Q: What does DD-RSH-CAM give for a neutral calcium monovacancy (next to 2 Se and 4 Te) in ordered CaSe0.5Te0.5 (P4/mmm) (32-atom cell)?
A: The computed largest Eg near the Fermi energy is 2.381 eV and the maximum local spin moment is 0.190 μB.

Task: estimate the HSE06+D3(BJ) result for neutral oxygen at an interstitial site in ordered HfSe1.5Te0.5 (C2/m) (24-atom cell, from the pure elements) (remark: doubtful: it includes the strain energy of another functional's geometry).
Answer: formation energy -1.59 eV